interstitial O at the asymmetric 61.9° grain boundary (1 -5 5)/(-7 -1 1) (Σ17) in bcc Mo (site ranked 2 of 60 from the most stable by a learned potential, 0.71 solute atoms per nm²) was studied in DFT (PBEsol) (remark: not checked against measurements), where its segregation energy from its most stable site in bulk Mo (negative if bound) equals -2.47 eV.